N-Nb2O5, Na interstitial (Na_i) by the study of a defect (r²SCAN, against HSE06's band edges) => defect formation energy E_f (E_F at midgap, most favorable chemical potentials) -1.49 eV, mid-gap formation enthalpy ΔH_f of the Na interstitial (Δμ_Na = 0 relative to the element) -3.86 eV
ordered LiTa0.5Nb0.5O3 in R3, Ti at the Ta position (Ti_Ta) by the study of a defect (r²SCAN, against HSE06's band edges) => defect formation energy E_f (E_F at midgap, most favorable chemical potentials) 0.42 eV
Ag2CdSiTeS3 in Cm, Ga at the Si position (Ga_Si) by the study of a defect (r²SCAN, against HSE06's band edges) => defect formation energy E_f (E_F at midgap, most favorable chemical potentials) 0.02 eV
calciotantite (CaTa4O11), S interstitial (S_i) by the study of a defect (r²SCAN, against HSE06's band edges) => defect formation energy E_f (E_F at midgap, most favorable chemical potentials) 2.11 eV, formation energy of the interstitial with the Fermi level at midgap, referenced to the pure element 2.11 eV
Sb2SiTe4 in R-3m, interstitial Au by the study of a defect (r²SCAN+rVV10, against HSE06's band edges) => defect formation energy E_f (E_F at midgap, most favorable chemical potentials) 1.31 eV, formation energy of the interstitial with the Fermi level at midgap, referenced to the pure element 1.14 eV
ordered ZnSe0.75S0.25 in R3m, Ne interstitial (Ne_i) by the study of a defect (r²SCAN, against HSE06's band edges) => defect formation energy E_f (E_F at midgap, most favorable chemical potentials) 1.36 eV, formation energy of the interstitial with the Fermi level at midgap, referenced to the pure element 1.36 eV
Rb6HgS4 in P63mc, P at the S position (P_S) by the study of a defect (r²SCAN+rVV10, against HSE06's band edges) => defect formation energy E_f (E_F at midgap, most favorable chemical potentials) 1.61 eV
diamond-cubic Ge, Zn interstitial (Zn_i) by the study of a defect (r²SCAN, against HSE06's band edges) => defect formation energy E_f (E_F at midgap, most favorable chemical potentials) 2.69 eV, formation energy of the interstitial with the Fermi level at midgap, referenced to the pure element 2.69 eV